DFT results

According to r2SCAN meta-GGA, lithium niobate (LiNbO3) [#161] (LiNbO3 prototype, isotropic in-plane tensile strain in (0001), out-of-plane dimension relaxed) (remark: past the first instability in r2SCAN) has an in-plane normal stress along [2-1-10] at maximum stress (tension positive) of 11.9 GPa, an in-plane normal stress perpendicular to [2-1-10] at maximum stress (tension positive) of 11.9 GPa, a min. Li-O distance at max. stress (neighbors defined at zero strain) of 2.15 Å, a d_max(Li–O) at peak stress over pairs that are neighbors at zero strain of 2.63 Å, a min. Nb-O distance at max. stress (neighbors defined at zero strain) of 1.88 Å and a d_max(Nb–O) at peak stress over pairs that are neighbors at zero strain of 2.18 Å. At the r2SCAN meta-GGA level, indium phosphide (InP) [#216] (under uniaxial strain perpendicular to (100), in-plane lattice parameters fixed) shows an in-plane normal stress along [010] at maximum stress (tension positive) of 4.58 GPa, an in-plane normal stress perpendicular to [010] at maximum stress (tension positive) of 4.58 GPa, a min. In-P distance at max. stress (neighbors defined at zero strain) of 2.93 Å and a d_max(In–P) at peak stress over pairs that are neighbors at zero strain of 2.93 Å. At the r2SCAN meta-GGA level, TiN [Fm-3m] (in uniaxial strain normal to (110), lateral lattice held) (remark: run without spin, though a magnetic state lies lower at the highest stress; past the first instability in r2SCAN) shows an in-plane normal stress along [001] at maximum stress (tension positive) of 36.2 GPa, an in-plane normal stress perpendicular to [001] at maximum stress (tension positive) of 15.3 GPa, a min. Ti-N distance at max. stress (neighbors defined at zero strain) of 2.12 Å and a d_max(Ti–N) at peak stress over pairs that are neighbors at zero strain of 2.45 Å. At the r2SCAN meta-GGA level, TiSi2 [Fddd] (C54 structure, axes b < a < c, in biaxial tension in (100), equal strains in the plane, free along its normal) (remark: past the first instability in r2SCAN) shows an in-plane normal stress along [010] at maximum stress (tension positive) of 26.1 GPa, an in-plane normal stress perpendicular to [010] at maximum stress (tension positive) of 27.8 GPa, a min. Ti-Si distance at max. stress (neighbors defined at zero strain) of 2.74 Å, a d_max(Ti–Si) at peak stress over pairs that are neighbors at zero strain of 2.97 Å, a minimum Si–Si distance at maximum stress among atoms that are neighbors in the unstrained crystal of 2.56 Å and a longest Si–Si bond length at peak stress (bonds as defined in the unstrained crystal) of 3.05 Å. According to r2SCAN meta-GGA, hafnium oxide (HfO2) [#14] (baddeleyite, a < b < c, β = 100°, uniaxial strain perpendicular to (100), transverse lattice vectors fixed) (remark: past the first instability in r2SCAN) has an in-plane normal stress along [010] at maximum stress (tension positive) of 10.8 GPa, an in-plane normal stress perpendicular to [010] at maximum stress (tension positive) of 5.25 GPa, a min. Hf-O distance at max. stress (neighbors defined at zero strain) of 2.06 Å, a d_max(Hf–O) at peak stress over pairs that are neighbors at zero strain of 2.52 Å, a minimum O–O distance at maximum stress among atoms that are neighbors in the unstrained crystal of 2.57 Å and a longest O–O bond length at peak stress (bonds as defined in the unstrained crystal) of 2.66 Å. According to r2SCAN meta-GGA, aluminum nitride (AlN) [#186] (WZ, isotropic in-plane tensile strain in (11-20), out-of-plane σzz = 0) has an in-plane normal stress along [0001] at maximum stress (tension positive) of 41.6 GPa, an in-plane normal stress perpendicular to [0001] at maximum stress (tension positive) of 43.2 GPa, a min. Al-N distance at max. stress (neighbors defined at zero strain) of 1.94 Å and a d_max(Al–N) at peak stress over pairs that are neighbors at zero strain of 2.22 Å. At the r2SCAN meta-GGA level, silica (SiO2) [#152] (α-quartz prototype, biaxial tensile loading, εxx = εyy, σzz = 0, z ⊥ (0001)) (remark: past the first instability in r2SCAN) shows an in-plane normal stress along [2-1-10] at maximum stress (tension positive) of 55.9 GPa, an in-plane normal stress perpendicular to [2-1-10] at maximum stress (tension positive) of 55.9 GPa, a min. Si-O distance at max. stress (neighbors defined at zero strain) of 1.79 Å and a d_max(Si–O) at peak stress over pairs that are neighbors at zero strain of 1.88 Å. According to r2SCAN meta-GGA, silicon (Si) [#227] ((111) equi-biaxial tensile straining with free Poisson relaxation perpendicular to the plane) has an in-plane normal stress along [1-10] at maximum stress (tension positive) of 18.7 GPa, an in-plane normal stress perpendicular to [1-10] at maximum stress (tension positive) of 18.7 GPa, a minimum Si–Si distance at maximum stress among atoms that are neighbors in the unstrained crystal of 2.36 Å and a longest Si–Si bond length at peak stress (bonds as defined in the unstrained crystal) of 2.70 Å.